Simulation summary

According to r²SCAN, ZrCu5 in F-43m has an average Bader volume of Zr of 13.6 Å³ and an average Bader volume of Cu of 13.2 Å³.

At the r²SCAN level, CaY3 in R-3m shows a total magnetic moment per atom of 0.00 μB/atom.

At the r²SCAN level, Au2SnAs in R-3m shows a mean atomic volume of 21.2 A^3/atom.

At the r²SCAN level, SrMgGe2 in Pnma shows an average interband ε₂ between 800 and 2500 nm of 20.

At the r2SCAN+U+rVV10 level, MgNiBr4 in R-3m shows a mean atomic volume of 25.0 A^3/atom.

According to r²SCAN, Ti3Rh4In in R-3m has a Ti–Rh nearest-neighbor distance of 2.45 Å and a Rh–In nearest-neighbor distance of 2.83 Å.

According to r²SCAN, Pt2Zn in I4/mmm has a Pt-5d N(E_F) per eV per Pt atom of 0.39 and a Zn-3d N(E_F) per eV per Zn atom of 0.011.

At the r²SCAN level, ScHfGe4 in Amm2 shows a 3d-projected electron count per Sc site in the occupied bands of 2.0, an occupied Sc 3d band centre relative to E_F of -2.11 eV, a 5d-projected electron count per Hf site in the occupied bands of 3.2, an occupied Hf 5d band centre relative to E_F of -2.82 eV, a 4s-projected electron count per Ge site in the occupied bands of 1.4 and an occupied Ge 4s band centre relative to E_F of -8.66 eV.